DFT results

Y/Mo co-substituted Pca2₁ Hf0.5Zr0.5O2 (Y on 12.5% of cation sites, Mo on 6.25% of cation sites), no applied stress, Hf13Zr13Y4Mo2O64 quasirandom supercell (one configuration), homogeneous reversal via polar-spacer layer interchange by DFT-LDA (remark: the same calculation in r2SCAN+rVV10 missed its lab check; real films switch at far lower fields) => Ec,int from the path's maximum slope, forward direction 9.1 MV/cm, intrinsic switching field from the maximum slope of the energy path, backward 7.3 MV/cm
polar orthorhombic (Pca21) Hf0.5Zr0.5O2 with Sn on 6.25% of the cation sites, film orientation (001), biaxial strain 0%, one Hf15Zr15Sn2O64 SQS, switching path: uniform, via tetragonal by DFT-LDA (remark: the same calculation in r2SCAN+rVV10 missed its lab check; real films switch at far lower fields) => Ec,int from the path's maximum slope, forward direction 12.9 MV/cm, intrinsic switching field from the maximum slope of the energy path, backward 14.8 MV/cm
polar orthorhombic (Pca21) HfO2 with Ca on 6.25% of the cation sites and compensating vacancies on 3.12% of the O sites, (111) film at +2% biaxial strain, one quasi-random Hf30Ca2O62 cell, uniform polarization reversal through the tetragonal structure by r2SCAN meta-GGA (remark: the same calculation in r2SCAN+rVV10 missed its lab check; the tetragonal structure is distorted; real films switch at far lower fields) => Ec,int from the path's maximum slope, forward direction 10.0 MV/cm, intrinsic switching field from the maximum slope of the energy path, backward 5.5 MV/cm
polar orthorhombic (Pca21) ZrO2 with Sn on 6.25% of the cation sites, film orientation (001), biaxial strain +2%, one Zr30Sn2O64 SQS, switching path: uniform, via tetragonal by DFT-LDA (remark: the same calculation in r2SCAN+rVV10 missed its lab check; the tetragonal structure is no minimum here, so the path may pass by others; real films switch at far lower fields) => Ec,int from the path's maximum slope, forward direction 8.9 MV/cm, intrinsic switching field from the maximum slope of the energy path, backward 9.1 MV/cm
wurtzite GaN with Be on 4.17% of the cation sites and Sn on 4.17% of the cation sites, stress-free, one quasi-random Ga44Be2Sn2N48 cell, uniform polarization reversal through the layered hexagonal structure by r2SCAN+rVV10 (remark: this method missed its lab check; real films switch at far lower fields) => Ec,int from the path's maximum slope, forward direction 36.5 MV/cm, intrinsic switching field from the maximum slope of the energy path, backward 36.5 MV/cm
polar orthorhombic (Pca21) Hf0.75Zr0.25O2 with Ge on 3.12% of the cation sites, stress-free, single Hf23Zr8GeO64 special quasirandom structure, collective polarization reversal through the nonpolar tetragonal intermediate by DFT (PBEsol) (remark: the same calculation in r2SCAN+rVV10 missed its lab check; real films switch at far lower fields) => Ec,int from the path's maximum slope, forward direction 12.9 MV/cm, intrinsic switching field from the maximum slope of the energy path, backward 12.2 MV/cm
polar orthorhombic (Pca21) HfO2 with Gd on 6.25% of the cation sites and compensating vacancies on 1.56% of the O sites, (001) film at +2% biaxial strain, one quasi-random Hf30Gd2O63 cell, uniform polarization reversal with oxygen crossing the cation planes, through Pbcm by DFT-LDA (remark: the same calculation in r2SCAN+rVV10 missed its lab check; real films switch at far lower fields) => Ec,int from the path's maximum slope, forward direction 17.4 MV/cm, intrinsic switching field from the maximum slope of the energy path, backward 16.8 MV/cm
polar orthorhombic (Pca21) Hf0.5Zr0.5O2 with Al on 6.25% of the cation sites and Cl on 3.12% of the anion sites, stress-free, one quasi-random Hf15Zr15Al2O62Cl2 cell, uniform polarization reversal with oxygen crossing the cation planes, through Pbcm by r2SCAN meta-GGA (remark: the same calculation in r2SCAN+rVV10 missed its lab check; real films switch at far lower fields) => Ec,int from the path's maximum slope, forward direction 18.9 MV/cm, intrinsic switching field from the maximum slope of the energy path, backward 18.6 MV/cm
polar orthorhombic (Pca21) HfO2 with Sr on 6.25% of the cation sites and compensating vacancies on 3.12% of the O sites, (111) film at +2% biaxial strain, one quasi-random Hf30Sr2O62 cell, uniform polarization reversal with oxygen crossing the cation planes, through Pbcm by DFT (PBEsol) (remark: the same calculation in r2SCAN+rVV10 missed its lab check; the polar phase is strongly distorted; real films switch at far lower fields) => Ec,int from the path's maximum slope, forward direction 18.3 MV/cm, intrinsic switching field from the maximum slope of the energy path, backward 18.4 MV/cm
wurtzite GaN alloyed with Gd at 33.3% of the cation sites, uniform switching path through layered-hexagonal, (0001) film, ε_biax = 0%, one quasirandom Ga32Gd16N48 cell by r2SCAN meta-GGA (remark: the same calculation in r2SCAN+rVV10 missed its lab check; real films switch at far lower fields) => Ec,int from the path's maximum slope, forward direction 29.6 MV/cm, intrinsic switching field from the maximum slope of the energy path, backward 30.1 MV/cm
polar orthorhombic (Pca21) ZrO2 with Mg on 3.12% of the cation sites and W on 3.12% of the cation sites, stress-free, one quasi-random Zr30MgWO64 cell, uniform polarization reversal through the tetragonal structure by r2SCAN+rVV10 (remark: this method missed its lab check; real films switch at far lower fields) => Ec,int from the path's maximum slope, forward direction 6.8 MV/cm, intrinsic switching field from the maximum slope of the energy path, backward 10.3 MV/cm
Y/P co-substituted Pca2₁ HfO2 (Y on 3.12% of cation sites, P on 3.12% of cation sites), no applied stress, Hf30YPO64 quasirandom supercell (one configuration), homogeneous reversal via polar-spacer layer interchange by r2SCAN meta-GGA (remark: the same calculation in r2SCAN+rVV10 missed its lab check; another path to the same state is lower; real films switch at far lower fields) => Ec,int from the path's maximum slope, forward direction 14.2 MV/cm, intrinsic switching field from the maximum slope of the energy path, backward 16.3 MV/cm
wurtzite AlN with Ca on 16.7% of the cation sites and Ti on 16.7% of the cation sites, (0001) film at +2% biaxial strain, one quasi-random Al32Ca8Ti8N48 cell, uniform polarization reversal through the layered hexagonal structure by r2SCAN meta-GGA (remark: the same calculation in r2SCAN+rVV10 missed its lab check; real films switch at far lower fields) => Ec,int from the path's maximum slope, forward direction 23.5 MV/cm, intrinsic switching field from the maximum slope of the energy path, backward 21.6 MV/cm
(C, O)-codoped wurtzite AlN (2.08% and 2.08% of anion sites, respectively), stress: 0, cell: Al48CN46O, polarization switching: homogeneous, path: via layered hexagonal by r2SCAN+rVV10 (remark: this method missed its lab check; real films switch at far lower fields) => Ec,int from the path's maximum slope, forward direction 30.9 MV/cm, intrinsic switching field from the maximum slope of the energy path, backward 30.9 MV/cm
polar orthorhombic (Pca21) ZrO2 with Ce on 12.5% of the cation sites, (001) film at 0% biaxial strain, one quasi-random Zr28Ce4O64 cell, uniform polarization reversal through the tetragonal structure by r2SCAN meta-GGA (remark: the same calculation in r2SCAN+rVV10 missed its lab check; real films switch at far lower fields) => Ec,int from the path's maximum slope, forward direction 7.0 MV/cm, intrinsic switching field from the maximum slope of the energy path, backward 6.4 MV/cm
ZrO2 in the polar orthorhombic Pca2_1 structure with Mg replacing 3.12% of the cations and O vacancies on 1.56% (compensating) and 3.12% (uncompensated) of the O sites, stress-free, single Zr31MgO61 special quasirandom structure, collective polarization reversal through the nonpolar tetragonal intermediate by DFT (PBEsol) (remark: the same calculation in r2SCAN+rVV10 missed its lab check; real films switch at far lower fields) => Ec,int from the path's maximum slope, forward direction 6.8 MV/cm, intrinsic switching field from the maximum slope of the energy path, backward 7.4 MV/cm